First-principles data

| Compound | Space group | Theory | Remark | Result |
|---|---|---|---|---|
| Lu1 O9 Ta3 (101) | P21/m | DFT (r2SCAN) | may be polar | specific surface energy 2.00 J/m^2 |
| Ag1 Ga1 Se1 Te1 | Cc | DFT (r2SCAN) | - | net spin moment 0.00 μB per atom |
| wurtzite-stannite Cu2CdSiSe4 | - | DFT (r2SCAN) | - | high-frequency dielectric constant ε∞ (r2SCAN) 7.97 |
| B1 Co6 Sn2 | Fm-3m | DFT (r2SCAN) | - | B0 166 GPa |